Formula; Symmetry; System; Functional; Remark; Result
Sn₂TiCd₉Na₆O₁₈; C2; -; r2SCAN meta-GGA; -; bulk modulus 111 GPa
NiTiTe2; P-3m1; (20-21) surface; r2SCAN meta-GGA; -; surface energy 0.39 J/m2
CuBaAs₂O₇; P2₁/c; -; Boltzmann equation in r2SCAN+U; without scattering by spins; "ratio of the best direction's lattice thermal conductivity to the worst's at 300 K by the Boltzmann equation in r2SCAN+U 2.21; lattice thermal conductivity in its worst direction at 300 K by the Boltzmann equation in r2SCAN+U 1.07 W/(m K); mean lattice thermal conductivity in r2SCAN+U at 300 K 1.90 W/(m K)"
Zr₃B₄Se; P6̄m2; -; r2SCAN meta-GGA; -; net moment 0.00 μB/atom